crystal & space group & case & theory & remark & result \\
\hline
Pt9LiAg2 & P-3m1 & biaxially strained by -0.8% in the (0001) plane & r2SCAN & - & cell volume per atom 15.1 Å3/atom \\
YLu2TaO7 & Cmcm & - & MACE-MPA-0 (machine-learned potential) & - & lowest zone-center optical phonon frequency (negative if imaginary) -55.27 cm-1 \\
YZnSn & P63/mmc & - & MACE-MPA-0 (machine-learned potential) & - & cell volume per atom 23.0 Å3/atom \\
Fe4O5 & I4/m & - & PET-OMat-S (machine-learned potential) & - & lowest zone-center optical phonon frequency (negative if imaginary) -991.5 cm-1 \\
YSc2AlN4 & C2/m & +2% biaxial strain in the (010) plane, other dimensions held & r2SCAN & - & calculated Eg 0.85 eV \\
V3Nb7 & C2/m & - & PBEsol & without LO-TO splitting & top zone-centre optical mode 233 cm-1 \\
CdI2-type HfS2 & - & +2% [0001] uniaxial strain & LDA & - & average electron effective mass 0.56 m_e \\
Zr4RuNi & P4/mmm & - & r2SCAN & - & heat of formation -0.35 eV atom⁻¹ \\
CaAg2GeSSe3 & P1 & - & HSE06 & - & calculated minimum vertical band gap 0.721 eV \\
Ga3Al2N4Sb & Cm & - & MACE-MPA-0 (machine-learned potential) & - & heat of formation -0.50 eV atom⁻¹ \\
LaMnO3 & Pm-3m & - & PBEsol & - & net spin moment 0.70 μB/atom \\
PbCd5Se4Te2 & P3m1 & - & LDA & doubtful: the gap is so narrow that the bands may be inverted & average electron effective mass 0.14 m_e \\
ZnGa5 & Cmmm & - & SevenNet-0 (machine-learned potential) & doubtful: it relaxed to a cell whose proportions differ from the given one's by over 8% & cell volume per atom 18.4 Å3/atom \\
Nb4Ru2NiAl9 & P4mm & - & BEEF-vdW & - & calculated Eg 0.00 eV \\
HfNb2P & Cmcm & - & MACE-MPA-0 (machine-learned potential) & - & lowest zone-center optical phonon frequency (negative if imaginary) 73.29 cm-1 \\
CaMgGe & P-62m & +2.4% uniaxial strain along [0001], other dimensions held & HSE06 & - & calculated Eg 0.15 eV \\